DFT results

* O-deficient site (V_O) with 2 F added, close to the a-HfO₂/a-In₃GaZn₂O₈ interface, in the amorphous In₃GaZn₂O₈, 2.9 Å away from interface 1: HSE06 (remark: one site in one model; includes a wider rearrangement of the stack; a lower structure may be missing; its depth differs with its charge; not checked against measurements) energy gained by binding 2 separate interstitial F atoms from 5.4 Å into a-In₃GaZn₂O₈ (positive if bound), EF at the top of the a-In₃GaZn₂O₈ valence band 3.18 eV, binding energy, positive = bound, referenced to 2 separate F interstitial atoms 5.4 Å into the amorphous In₃GaZn₂O₈, at EF = E_mid(a-In₃GaZn₂O₈) 3.18 eV